First-principles data

low quartz (SiO$_{2}$), phosphorus incorporated on the silicon sublattice adjacent to phosphorus incorporated on the silicon sublattice, charge +1, spin 1/2, about C1 symmetry, nucleus: O with 1 P at 1.55 Å and 1 Si at 1.67 Å, 4.24 Å from the atom with the most spin by PBEsol on HSE06 geometries (remark: this charge is never the stable one) => Fermi contact hyperfine coupling a$_{iso}$ of ¹⁷O -6.98 MHz, axial component of the ¹⁷O hyperfine tensor, (A∥ − A$_{iso}$)/2 -3.44 MHz, electric quadrupole interaction constant eQV_zz/h of O-17 -6.57 MHz, spin density integrated over the atom's Voronoi cell 0.019 electrons
monoclinic HfO2 (P21/c), interstitial Ru, charge +3, spin 1/2, about Ci symmetry, nucleus: O with 4 Hf at 2.15 to 2.71 Å and 1 Ru at 2.18 Å, 2.18 Å from the atom with the most spin, mean of 2 alike by DD-PBE0 on HSE06 geometries => Fermi contact hyperfine coupling a$_{iso}$ of ¹⁷O -0.01 MHz, axial component of the ¹⁷O hyperfine tensor, (A∥ − A$_{iso}$)/2 -1.82 MHz, electric quadrupole interaction constant eQV_zz/h of O-17 -5.52 MHz, spin density integrated over the atom's Voronoi cell 0.001 electrons
alpha-Al$_{2}$O$_{3}$ (R$\bar{3}$c), carbon incorporated on the oxygen sublattice adjacent to an oxygen vacancy, charge -1, spin 1/2, about C1 symmetry, nucleus: O with 4 Al at 1.86 to 1.97 Å, 1.97 Å from the atom with the most spin by r2SCAN on HSE06 geometries (remark: in a test radical the isotropic part was over 25% off the all-electron value) => Fermi contact hyperfine coupling a$_{iso}$ of ¹⁷O -23.5 MHz, axial component of the ¹⁷O hyperfine tensor, (A∥ − A$_{iso}$)/2 -4.62 MHz
HfZrO$_{4}$ (Pc), germanium incorporated on the hafnium sublattice, polar orthorhombic phase, Hf and Zr in alternate (001) planes, charge +1, spin 1/2, about C1 symmetry, nucleus: O with 2 Hf at 2.01 to 2.24 Å and 1 Zr at 2.15 Å, 2.76 Å from the atom with the most spin by hybrid DFT (HSE06) => Fermi contact hyperfine coupling a$_{iso}$ of ¹⁷O -7.90 MHz, axial component of the ¹⁷O hyperfine tensor, (A∥ − A$_{iso}$)/2 -7.48 MHz, electric quadrupole interaction constant eQV_zz/h of O-17 1.68 MHz, EFG asymmetry (V$_{xx}$ − V$_{yy}$)/V$_{zz}$ 0.52, spin density integrated over the atom's Voronoi cell 0.042 electrons, s-projected spin magnetization within the atom's PAW sphere 0.001 electrons
InGaZnO$_{4}$ (P2/m), magnesium incorporated on the zinc sublattice adjacent to the fluorine interstitial, Ga and Zn ordered in rows, charge 0, spin 1/2, about C1 symmetry, nucleus: O with 1 Ga at 1.81 Å, 1 Zn at 2.08 Å and 1 Mg at 2.18 Å, with the most spin by r2SCAN on HSE06 geometries (remark: a lower, rearranged state exists; in a test radical the isotropic part was over 25% off the all-electron value) => Fermi contact hyperfine coupling a$_{iso}$ of ¹⁷O -79.7 MHz, axial component of the ¹⁷O hyperfine tensor, (A∥ − A$_{iso}$)/2 -92.8 MHz
m-ZrO$_{2}$, nitrogen interstitial, charge +2, spin 1/2, about C1 symmetry, nucleus: O with 4 Zr at 2.10 to 2.27 Å, 2.46 Å from the atom with the most spin by hybrid DFT (HSE06) => Fermi contact hyperfine coupling a$_{iso}$ of ¹⁷O -12.5 MHz, axial component of the ¹⁷O hyperfine tensor, (A∥ − A$_{iso}$)/2 -3.40 MHz, electric quadrupole interaction constant eQV_zz/h of O-17 -1.09 MHz, EFG asymmetry (V$_{xx}$ − V$_{yy}$)/V$_{zz}$ 0.45, spin density integrated over the atom's Voronoi cell 0.019 electrons, s-projected spin magnetization within the atom's PAW sphere 0.002 electrons
HfSiO4 (I41/amd), P on Si's site, charge 0, spin 1/2, about C2 symmetry, nucleus: O with 1 Si at 1.63 Å and 2 Hf at 2.12 to 2.26 Å, 3.31 Å from the atom with the most spin, mean of 2 alike by r2SCAN on HSE06 geometries (remark: this charge is never the stable one; in a test radical the isotropic part was over 25% off the all-electron value) => Fermi contact hyperfine coupling a$_{iso}$ of ¹⁷O -7.33 MHz, axial component of the ¹⁷O hyperfine tensor, (A∥ − A$_{iso}$)/2 -1.07 MHz
wurtzite ZnO (P63mc), Cu on Zn's site next to a vacancy of Zn, charge +1, spin 2, about C1 symmetry, nucleus: O with 3 Zn at 2.00 to 2.02 Å, 3.87 Å from the atom with the most spin by hybrid DFT (HSE06) (remark: the ground state is unsure; sensitive to the k-mesh) => Fermi contact hyperfine coupling a$_{iso}$ of ¹⁷O -13.5 MHz, axial component of the ¹⁷O hyperfine tensor, (A∥ − A$_{iso}$)/2 -31.5 MHz, electric quadrupole interaction constant eQV_zz/h of O-17 -13.2 MHz, EFG asymmetry (V$_{xx}$ − V$_{yy}$)/V$_{zz}$ 0.01, spin density integrated over the atom's Voronoi cell 0.852 electrons, s-projected spin magnetization within the atom's PAW sphere 0.013 electrons
β-Ga$_{2}$O$_{3}$ (C2/m), nickel incorporated on the gallium sublattice, charge -1, spin 1, on the Ga site with 6 O at a mean 2.00 Å, about Cs symmetry, nucleus: O with 3 Ga at 1.84 to 2.03 Å and 1 Ni at 2.13 Å, 2.13 Å from the atom with the most spin, mean of 2 alike by hybrid DFT (HSE06) => Fermi contact hyperfine coupling a$_{iso}$ of ¹⁷O -19.0 MHz, axial component of the ¹⁷O hyperfine tensor, (A∥ − A$_{iso}$)/2 -3.94 MHz, electric quadrupole interaction constant eQV_zz/h of O-17 -3.05 MHz, EFG asymmetry (V$_{xx}$ − V$_{yy}$)/V$_{zz}$ 0.78, spin density integrated over the atom's Voronoi cell 0.036 electrons, s-projected spin magnetization within the atom's PAW sphere 0.004 electrons
anatase (TiO$_{2}$), aluminum incorporated on the titanium sublattice adjacent to an oxygen vacancy, charge +2, spin 1/2, about C1 symmetry, nucleus: O with 3 Ti at 1.93 to 2.00 Å, 2.71 Å from the atom with the most spin by r2SCAN on HSE06 geometries (remark: the defect's images may have set the spin's place; in a test radical the isotropic part was over 25% off the all-electron value) => Fermi contact hyperfine coupling a$_{iso}$ of ¹⁷O -10.7 MHz, axial component of the ¹⁷O hyperfine tensor, (A∥ − A$_{iso}$)/2 -8.05 MHz